Cu1 Sb3 Sn2 (space group Cc, no. 9) by r²SCAN+rVV10 => elongation of the Wulff polyhedron 1.04, particle flatness (Wulff model) 1.018, fractional area of the dominant set of symmetry-equivalent faces on the Wulff polyhedron 17 %, area-weighted mean surface energy from the Wulff construction 0.64 J/m2, formation energy of a 5 nm nanoparticle 0.185 eV per atom, sphericity of the Wulff shape 0.95